RPBE run on Ta at the Σ13 (31-40)[0001] STGB in hcp Ru, solute coverage of one atom per 0.83 nm² (remark: the same calculation in r2SCAN missed its lab check) finished: E_seg,min (from a bulk Ru substitutional site, negative if bound) = -0.85 eV